DFT results

compound & symmetry & system & method & remark & result \\
\hline
Rh & Fm-3m & under (110)[001] shear, all other stress components relaxed & RPBE & not checked against measurements; in r2SCAN an instability sets in before the peak & engineering shear strain at peak shear stress 28 % \\
a-InGaZnO4 (cooling rate 270 K/ps) & - & O atom (bonded to 1 In, 2 Ga and 1 Zn; 3.65 Å from the defect) at interstitial H (charge +1; as a hydroxyl; nearest metals Ga at 2.3 Å, Ga at 2.7 Å, Zn at 2.7 Å, In at 2.8 Å and Zn at 3.0 Å) & r²SCAN & such values missed their lab check; a learned potential made the glass & ¹⁷O QCC (C_Q) 3.35 MHz; η_Q 0.77 \\
aqueous cleavage of the Hf-N bond of Hf(NH2)3-NHHf(NH2)3 (a cluster model of a nitrogen-rich nitride of Hf) by HCl & - & with 3 extra waters treated explicitly, 1 mol L⁻¹ preassembled etchant, metal first coordinates the incoming group & ωB97M-V/C-PCM//B3LYP-D4 & this method missed its lab check; no saddle was found, so a constrained structure stands in for it; includes the metal's uptake of water; the metal may hold too few waters; forms with a further bridge, which can be much lower, were left out & ΔG(isolated reactants → transition state 2) for cleavage of the Hf–N bond at 25 °C -384.9 kJ/mol \\
mono-H-terminated Si(111), one H per top-layer Si & - & etch step Cl2(g) → Cl (on a further Si) + Cl (on a further Si), with the surface's Si-Si and Si-Si parted (the first reaction of Cl2 near the Ge-Si back bond of (*Si)GeCl3), in-plane supercell area: 1.15 nm2 & HSE06-D3(BJ)//r²SCAN+rVV10 & r2SCAN+rVV10 missed its lab check on barriers; another bond may react more easily; its electronic state is in doubt & E_a from the adsorbed state 0.95 eV; transition-state energy relative to the separated reactants 0.66 eV; E_a,rev 1.46 eV; maximum energy climb along the reaction path, from any state to a later one 0.95 eV \\
interstitial O at the coincidence interface of tetragonal MoSi2(110) with bcc Ta(110) & - & one solute per 1.06 nm² of interface, lattice-matched at 3:7 surface cells with a 24.7° twist, mismatch strain of 1.4% and -3.1% taken up by Ta & r²SCAN & this method missed its lab check; an idealized interface, with no sites tried inside the Ta; the conductor would break within itself first & Δ(2γ_int) per solute atom in the Rice-Wang model, solute on the Ta fracture surface (negative = embrittling) -1.29 eV; segregation-induced change in ideal work of fracture per unit area, solute ending up on the Ta fracture surface -0.19 J/m2 \\
Hf0.5Zr0.5O2 (polar orthorhombic, No. 29) doped with Ge and Ti on 6.25% and 6.25% of the cation sites respectively & - & zero stress, single Hf14Zr14Ge2Ti2O64 SQS, single domain, axis 1 ∥ long axis, axis 3 ∥ P (fluorite reference) & r²SCAN & not checked against measurements; uncertain, as one strain is very soft; functionals disagree widely & piezo coefficient d33 -14.6 pm/V \\
amorphous Al2O3 with 7.2 OH per nm² & - & MoO2Cl2 adsorbed on a full inhibitor layer of butylamine (bound by BuNH2 + OH* → C4H10N* + H2O; 3.6 per nm²), less one molecule per cell,, 1.11 nm² cell & rev-vdW-DF2//r²SCAN+rVV10 & not checked against measurements; one patch of a glass that a learned potential made; the slab has a lower form & energy of molecular adsorption, with negative values meaning bound -1.06 eV \\
clean Cu(110) surface & - & reaction SiMe3(NMe2) → SiMe3* + NMe2* (SiMe3(NMe2) = (dimethylamino)trimethylsilane), 1.08 nm² periodic slab model & rev-vdW-DF2//r²SCAN+rVV10 & r2SCAN+rVV10 missed its lab check on barriers; a lower path may exist & activation barrier relative to the adsorbed state 1.51 eV; transition-state energy relative to the separated reactants 0.59 eV \\
gas-phase dissociation WF5(NEtMe) → WF4(NEtMe) + F & - & - & B2GP-PLYP-D3(BJ)//ωB97X-D3(BJ) & not checked against measurements & 0 K bond dissociation energy 4.53 eV \\
aqueous cleavage of the Si-O bond of Si(CH3)(OH)2-OSiH3 (a cluster model of a low-k organosilicate) by HO2⁻ (keeping its O-O bond) & - & associative pathway, 3 additional explicit waters, etchant concentration 1 mol/L & r²SCAN-D4/SMD//B3LYP-D4 & this method missed its lab check & free energy of the pre-reaction complex with respect to the isolated reactants at 25 °C -15.7 kJ/mol; Gibbs free energy change at 25 °C from the separated reactants to transition state 1 (Si-O bond-forming step) 24.7 kJ/mol; G_rel of the intermediate (adduct, 25 °C, separated reactants as reference) 16.7 kJ/mol; ΔG(isolated reactants → transition state 2) for cleavage of the Si–O bond at 25 °C 46.6 kJ/mol; ΔG_PC relative to isolated reactants (T = 25 °C) -6.1 kJ/mol \\
amorphous indium-gallium oxide (1:2 In:Ga) & - & O atom (bonded to 1 In and 2 Ga; 3.57 Å from the defect) at interstitial H (charge -1; as a hydroxyl; nearest metals Ga at 2.4 Å, In at 2.5 Å, In at 2.8 Å, Ga at 2.9 Å and Ga at 3.0 Å) & r²SCAN & not checked against measurements; a learned potential made the glass; it may ionize in a larger cell; metals trap two of the electrons, and in HSE06 such forms are almost never as stable as charge +1; without the cell's charged background, about 0.2 eV higher per unit of positive charge; with the core hole its sign may differ & initial-state O 1s core-level binding energy shift relative to the O average in the defect-free film -0.22 eV; defect-induced initial-state shift in the O 1s binding energy of the same atom -0.11 eV \\
isolated neutral Rh–Os diatomic system & - & lowest electronic state identified & scalar-relativistic r²SCAN & - & energy of the highest occupied orbital at an internuclear distance of 1.5 Å -4.03 eV; energy of the highest occupied orbital at an internuclear distance of 1.6 Å -4.10 eV; energy of the highest occupied orbital at an internuclear distance of 1.8 Å -4.56 eV; energy of the highest occupied orbital at an internuclear distance of 2 Å -4.60 eV; energy of the highest occupied orbital at an internuclear distance of 2.2 Å -4.71 eV \\